* monoclinic Rb₂KTl₃Cl₆ (C2/m, monoclinic): r²SCAN+rVV10 shifted to the HSE06 gap refractive index at long wavelengths 1.79, electronic permittivity 3.22, refractive index at 589 nm 1.84, birefringence at long wavelengths 0.001, birefringence at 589 nm 0.001, Abbe number 27
* Li4NiSeO6 (C2): r²SCAN+U shifted to the HSE06 gap refractive index at long wavelengths 1.85, electronic permittivity 3.43, refractive index at 589 nm 1.88, birefringence at long wavelengths 0.043, birefringence at 589 nm 0.047, Abbe number 42
* Cs2TaBr5Cl (I4mm): r²SCAN+rVV10 shifted to the HSE06 gap refractive index at long wavelengths 1.91, electronic permittivity 3.65, refractive index at 589 nm 1.97, birefringence at long wavelengths 0.014, birefringence at 589 nm 0.005, onset of direct absorption at 1 per μm 1.59 eV
* Sr6Cr2RuO12 (P-1): r²SCAN+U shifted to the HSE06 gap refractive index at long wavelengths 2.75, electronic permittivity 7.58, refractive index at 589 nm 2.13, birefringence at long wavelengths 1.012, birefringence at 589 nm 0.611, onset of direct absorption at 1 per μm 0.77 eV